Calculations on an ordered monolayer of the amine C10H6F17N (R-NH2 → RNH2*, R = 1H,1H,2H,2H-perfluorodecyl) on bare Ni(111) substrate (grafting density 3.21 molecules/nm², 1 per simulation cell) with BEEF-vdW on rev-vdW-DF2 geometries (remark: not checked against measurements; uncertain by about 0.2 μB) yield a change in the ferromagnetic slab's spin moment on coating of -0.2 μB per molecule.
With rev-vdW-DF2, we obtain for an ordered monolayer of the phosphonic acid C12H11O3P (R-PO(OH)2 → RPO3H* + ½ H2, R = biphenyl-4-yl) on bare Co(0001) substrate (grafting density 4.76 molecules/nm², 2 per simulation cell) (remark: not checked against measurements; uncertain by about 0.2 μB) a change in the ferromagnetic slab's spin moment on coating of -0.1 μB per molecule.